Calculated properties

Q: What does HSE06-D3(BJ)//r2SCAN+rVV10 give for the reaction N-H* + VCl4 → N-VCl3* + HCl (first ligand exchange) on β-phase Si3N4(0001) with surface group densities of 6.0 nm⁻² (NH2) and 6.0 nm⁻² (NH) (surface supercell of 1.50 nm²) (remark: not checked against measurements; other bonds change too)?
A: The reaction energy (from the separated reactants to the separated products) is -0.52 eV, the reaction energy (from the separated reactants to the adsorbed products, before desorption) is -1.40 eV and the desorption energy of the gaseous product is 0.89 eV.